DFT results

With r²SCAN, we obtain for YSF in #62 (-2% biaxial strain in the (001) plane) a static ε$_r$ of 11.0. Calculations on B3 MgTe (+6.75% shear strain between [001] and [110]) with r²SCAN yield a static ε$_r$ of 7.3. When unstrained MgTe (β, wurtzite, P63mc) is measured, the static permittivity is 6.1. With r²SCAN, we obtain for Mg$_3$Te$_2$S in #9 a static ε$_r$ of 7.2. With r²SCAN, we obtain for NaZnSH in R-3m a static ε$_r$ of 8.7. Calculations on Zn$_2$SiO$_4$ phase II (at 6 GPa) with r2SCAN+D3(BJ)-ATM yield a static ε$_r$ of 10.0. Experiment gives Zn2SiO4 (willemite, R-3) at ambient pressure a static permittivity of 6.6 (ceramic, microwave frequency). Calculations on rhombohedral ZnB2SiO6 in R-3, No. 148 with PBEsol yield a static ε$_r$ of 10.3. Calculations on cesium lithium aluminum chloride (Cs$_2$LiAlCl$_6$) in #225 with PBEsol yield a static ε$_r$ of 17.0. With r²SCAN, we obtain for HgMg$_3$Te$_3$Se in #6 (remark: doubtful) a static ε$_r$ of 10.1. Calculations on Ba$_4$SeS$_2$Te in #47 (+1% uniaxial strain along [001]) with r²SCAN yield a static ε$_r$ of 16.5. Calculations on Ag$_2$Au$_2$SnPbO$_4$ in #5 with r²SCAN (remark: doubtful) yield a static ε$_r$ of 14.4. With PBEsol, we obtain for lanthanum lutetium sulfide (La$_3$LuS$_6$) in #156 a static ε$_r$ of 19.9. With r²SCAN, we obtain for chalcopyrite BeSiN$_2$ in #122 a static ε$_r$ of 8.3. With PBEsol, we obtain for potassium calcium zirconium sulfide (K$_2$CaZrS$_4$) in #10 (remark: doubtful) a static ε$_r$ of 21.8. Calculations on potassium zirconium fluoride (KZrF$_5$) in #71 with SG4 yield a static ε$_r$ of 9.1. Calculations on β-Y$_2$Si$_2$O$_7$ (-0.75% biaxial strain in the (100) plane) with PBEsol yield a static ε$_r$ of 9.2. Calculations on Cs$_2$CaCl$_2$I$_2$ in #139 with PBEsol yield a static ε$_r$ of 6.8. With PBEsol, we obtain for CsTaOBrCl$_3$ in #1 a static ε$_r$ of 7.6. Calculations on rhombohedral CuAgV2O6 in R3, No. 146 with PBEsol (remark: doubtful) yield a static ε$_r$ of 32.4. With PBEsol, we obtain for Ba$_2$Y$_2$Ag$_2$S$_2$TeSe$_3$ in #8 a static ε$_r$ of 16.7. Calculations on copper magnesium aluminum sulfide (CuMg$_2$AlS$_4$) in #82 with r2SCAN+D4 yield a static ε$_r$ of 6.9. Calculations on Li$_2$AgSbS$_4$ in #121 with r²SCAN yield a static ε$_r$ of 7.8. Calculations on lithium lanthanum aluminum oxide (Li$_2$LaAlO$_4$) in #121 with PBEsol yield a static ε$_r$ of 14.3. With r²SCAN, we obtain for TiGeSi$_2$O$_8$ in #71 a static ε$_r$ of 19.8. Calculations on Al2SiO5 in Cmcm (on the lattice of Al2TiO5) with PBEsol yield a static ε$_r$ of 18.6. When unstrained Al2SiO5 (sillimanite, Pnma) is measured, the static permittivity is 9.29. Calculations on barium strontium lead sulfide (Ba$_3$SrPb$_2$S$_8$) in #5 (on the lattice of Ba3SrSn2S8) with r²SCAN yield a static ε$_r$ of 11.5. Calculations on Ba2CdH6 in Fm-3m with PBEsol yield a static ε$_r$ of 20.3. With r2SCAN+D3(BJ), we obtain for YAlO3 in Imma a static ε$_r$ of 21.3. In experiments on YAlO3 (Pnma), the static permittivity is 15.7 (at 10 GHz). With r²SCAN, we obtain for half-Heusler TaIrGe a static ε$_r$ of 24.0. Calculations on cesium lithium zirconium fluoride (CsLiZrF$_6$) in #149 with PBEsol yield a static ε$_r$ of 6.5. Calculations on GaAl$_2$B$_2$N$_5$ in #8 with r²SCAN yield a static ε$_r$ of 11.0. Calculations on NaLa$_2$TaS$_4$O$_2$ in #1 with PBEsol yield a static ε$_r$ of 27.4. With r²SCAN, we obtain for rubidium calcium chloride (RbCa$_2$Cl$_5$) in #71 (at 4.5 GPa) a static ε$_r$ of 6.2.